DFT results

Within RPBE, diffusion of the pair of substitutional Ru and a vacancy on Al sites along the Σ5 (210)[001] symmetric tilt grain boundary in L12 Al3Sc (remark: not checked against measurements) is found to have a defect segregation energy, E_seg, from the Al₃Sc bulk to the boundary (negative for attraction) of -1.77 eV.